crystal, symmetry, system, functional, remark, result
orthorhombic Au4Ga3, Fmm2, -, r2SCAN, -, D(E) averaged from about 0.4 eV below to about 0.4 eV above E_F 0.360 states/eV per atom
hexagonal B3ReU, P6_3/mmc, "yttrium substituting for uranium, on 1 of 6 sublattice sites", r2SCAN, -, D(E) averaged from about 0.4 eV below to about 0.4 eV above E_F 0.460 states/eV per atom
monoclinic MoO8W3, Cm, "neutral vacant tungsten site (site 1 of 3), supercell size: 36 atoms", HSEsol, -, D(E) averaged from about 0.4 eV below to about 0.4 eV above E_F 0.095 states/eV per atom
Mn2CoB2, Cmmm, "Ni substituting for Mn, 12.5% Ni", HSE06, -, D(E) averaged from about 0.4 eV below to about 0.4 eV above E_F 0.248 states/eV per atom; spin polarization near the Fermi level 17.96 %; total spin magnetic moment of the cell 27.18 Bohr magnetons; maximum spin magnetic moment on a single atom 3.054 Bohr magnetons
trigonal In2Mg6Pt, P31m, "cadmium substituting for indium, on 1 of 12 sublattice sites", r2SCAN, -, D(E) averaged from about 0.4 eV below to about 0.4 eV above E_F 0.333 states/eV per atom
Ta2Ru3In, P4/mmm, -, TASK, -, D(E) averaged from about 0.4 eV below to about 0.4 eV above E_F 0.715 states/eV per atom
RhPtGa4, P4/mmm, "neutral Pt-on-Rh antisite, 48-atom cell", HISS, doubtful, D(E) averaged from about 0.4 eV below to about 0.4 eV above E_F 0.379 states/eV per atom
rhombohedral In3Te4, R-3m, "palladium substituting for indium (site 1 of 2), on 1 of 12 sublattice sites", r2SCAN, -, D(E) averaged from about 0.4 eV below to about 0.4 eV above E_F 0.287 states/eV per atom
trigonal Ba3O9ScTi2, P-3m1, "neutral scandium-on-titanium antisite, supercell size: 30 atoms", TASK, -, D(E) averaged from about 0.4 eV below to about 0.4 eV above E_F 0.488 states/eV per atom; spin polarization near the Fermi level -65.25 %; maximum spin magnetic moment on a single atom 0.244 Bohr magnetons
ZrAl3, C2/m, "neutral Al vacancy (site 1 of 3), 32-atom cell", r2SCAN, -, D(E) averaged from about 0.4 eV below to about 0.4 eV above E_F 0.298 states/eV per atom
Y6Zn5Al, Cmmm, "neutral Al-on-Y antisite (next to 1 Al and 7 Zn), 36-atom cell", PBEsol, -, D(E) averaged from about 0.4 eV below to about 0.4 eV above E_F 0.769 states/eV per atom
tetragonal InPt2SrZn, I-4m2, "mercury substituting for zinc, on 1 of 5 sublattice sites", r2SCAN, -, D(E) averaged from about 0.4 eV below to about 0.4 eV above E_F 0.414 states/eV per atom
tetragonal Al2TiV, P4/mmm, "scandium substituting for titanium, on 1 of 9 sublattice sites", r2SCAN+D3(BJ)-ATM, -, D(E) averaged from about 0.4 eV below to about 0.4 eV above E_F 0.693 states/eV per atom
monoclinic AgAl15Ni2Ti3, Cm, -, PBEsol, -, D(E) averaged from about 0.4 eV below to about 0.4 eV above E_F 0.515 states/eV per atom; formation energy referenced to the R3m phases of TiNiAl5 and TiAgAl5 9.260 meV atom⁻¹
hexagonal Si2Y, -, "arsenic substituting for silicon, 12.5% As doping", HSE06, -, D(E) averaged from about 0.4 eV below to about 0.4 eV above E_F 0.399 states/eV per atom
Y3Al2, P4/mbm, "neutral Al-on-Y antisite (6-fold site), 30-atom cell", BEEF-vdW, -, D(E) averaged from about 0.4 eV below to about 0.4 eV above E_F 1.168 states/eV per atom
T′-CuLa2O4, -, "lead substituting for copper, on 1 of 5 sublattice sites", r2SCAN, -, D(E) averaged from about 0.4 eV below to about 0.4 eV above E_F 0.103 states/eV per atom
hexagonal Al3Ir, P6_3/mmc, "molybdenum substituting for iridium, 12.5% Mo doping", HSE06, -, D(E) averaged from about 0.4 eV below to about 0.4 eV above E_F 0.123 states/eV per atom
cubic Ge6Ir7Sc4, Im-3m, "silver substituting for iridium (6-fold site), 7.14% Ag doping", HSE06, -, D(E) averaged from about 0.4 eV below to about 0.4 eV above E_F 0.305 states/eV per atom
tetragonal NbRh, P4/mmm, "manganese substituting for rhodium, on 1 of 16 sublattice sites", PBEsol, -, D(E) averaged from about 0.4 eV below to about 0.4 eV above E_F 0.890 states/eV per atom; spin polarization near the Fermi level -3.87 %; maximum spin magnetic moment on a single atom 2.504 Bohr magnetons
tetragonal HfMg3Zr12, P4/mmm, "calcium substituting for magnesium (site 1 of 2), on 1 of 6 sublattice sites", r2SCAN+SOC, -, D(E) averaged from about 0.4 eV below to about 0.4 eV above E_F 1.115 states/eV per atom
monoclinic Ni2PdSe2, C2/m, "magnesium substituting for nickel, on 1 of 16 sublattice sites", r2SCAN, -, D(E) averaged from about 0.4 eV below to about 0.4 eV above E_F 0.681 states/eV per atom
rhombohedral AgBi2O6Pt, R3, "neutral hydrogen in an interstitial position, supercell size: 30 atoms", OFR2, "doubtful: the average over energy may be far from the value at the Fermi level itself, and can even change the other way", D(E) averaged from about 0.4 eV below to about 0.4 eV above E_F 0.310 states/eV per atom
orthorhombic Ca5SbSn2, Fmmm, -, r2SCAN-L, -, D(E) averaged from about 0.4 eV below to about 0.4 eV above E_F 0.310 states/eV per atom
triclinic Ca7Ni4Sr, P1, -, vdW-DF-cx, -, D(E) averaged from about 0.4 eV below to about 0.4 eV above E_F 0.810 states/eV per atom
tetragonal N5TaY4, I4, "oxygen substituting for nitrogen (6-fold site), on 1 of 20 sublattice sites", r2SCAN, -, D(E) averaged from about 0.4 eV below to about 0.4 eV above E_F 0.229 states/eV per atom
Ta2Mo2Se7Te, Pm, -, r2SCAN+SOC, -, D(E) averaged from about 0.4 eV below to about 0.4 eV above E_F 0.521 states/eV per atom
tetragonal Al2Cu2IrPtTi2, P-4m2, "lead substituting for aluminum, on 1 of 8 sublattice sites", r2SCAN, -, D(E) averaged from about 0.4 eV below to about 0.4 eV above E_F 0.462 states/eV per atom
Nb5B2P, I4/mcm, -, r2SCAN, -, D(E) averaged from about 0.4 eV below to about 0.4 eV above E_F 0.262 states/eV per atom
tetragonal GaGeMn, P4/nmm, "lead substituting for germanium, 12.5% Pb doping", PBEsol, -, D(E) averaged from about 0.4 eV below to about 0.4 eV above E_F 0.574 states/eV per atom; spin polarization near the Fermi level -36.73 %; total spin magnetic moment of the cell 13.32 Bohr magnetons; maximum spin magnetic moment on a single atom 1.898 Bohr magnetons
ZrRuAl, Cmcm, "neutral Ru-on-Al antisite, 36-atom cell", HSE06, -, D(E) averaged from about 0.4 eV below to about 0.4 eV above E_F 0.455 states/eV per atom
trigonal Al3Co4Ti2, P-3m1, "neutral titanium-on-cobalt antisite (8-fold site), supercell size: 36 atoms", PBEsol, -, D(E) averaged from about 0.4 eV below to about 0.4 eV above E_F 0.740 states/eV per atom; spin polarization near the Fermi level 2.31 %; total spin magnetic moment of the cell 4.437 Bohr magnetons; maximum spin magnetic moment on a single atom 0.849 Bohr magnetons